Calculated properties

## Er2ZrS5 (Pnma)
DFT (r2SCAN) results
nearest neighbours (Zr–S): 2.51 Å
nearest neighbours (Er–S): 2.77 Å

## TiFe4Pt (F-43m)
DFT (r2SCAN) results
unscreened plasma energy of free electrons: 3.00 eV
lowest plasmon: 19.24 eV
plasmonic quality −ε1/ε2 at 633 nm: 0.12
sunlight absorbed by an opaque piece: 38 %
daylight through a 10 nm film: 18 %
mean interband ε2 from 800 to 2500 nm: 53

## Gd2H2I3Br (P3m1)
r²SCAN+rVV10 results
nearest neighbours (Gd–H): 2.30 Å
nearest neighbours (Gd–Br): 2.96 Å
nearest neighbours (H–I): 3.12 Å
nearest neighbours (Gd–I): 3.14 Å

## NaCd₂GaS₄ (I-42m)
DFT (r2SCAN) results
bulk over shear modulus: 3.25
longitudinal sound speed: 4.32 km/s
transverse sound speed: 2.02 km/s
mean sound speed: 2.27 km/s
Debye temperature: 234 K
minimum lattice thermal conductivity: 0.56 W/(m K)

## Tl2BeSnF6 (P1)
DFT (r2SCAN) results
computed band gap: 3.52 eV

## Y3MgIr3Zn2 (Amm2)
DFT (r2SCAN) results
states at the Fermi level per eV per atom of its element (Y 4d): 0.55
states at the Fermi level per eV per atom of its element (Ir 5d): 0.30
states at the Fermi level per eV per atom of its element (Zn 3d): 0.009

## WPd₆Ag (P4/mmm)
DFT (r2SCAN) results
plasma frequency: 3.27 eV
rms Fermi velocity: 4.43 ×10⁵ m/s
resistivity times mean free path: 23.7 ×10⁻¹⁶ Ω m²
lowest plasma frequency: 1.57 eV
highest plasma frequency: 3.85 eV
resistivity times mean free path along best axis: 17.4 ×10⁻¹⁶ Ω m²

## Ag₂BiGeTe₄ (I-42m)
r²SCAN+rVV10 results
colour CIELAB (L*): 64
colour CIELAB (a*): 4
colour CIELAB (b*): -4
colour CIELAB (C*): 6